{"compound": "niobium mononitride", "space_group": "P-6m2, #187", "method": "DFT-r2SCAN", "mean net atomic charge of Nb from Bader (QTAIM) analysis [e]": 1.59, "mean net atomic charge of N from Bader (QTAIM) analysis [e]": -1.59}